Calculated properties

Ni3RhPt4 (I4/mmm, #139)
functional: r²SCAN
magnetic polarization J: 0.53 T
spin polarization at the Fermi level: -28 %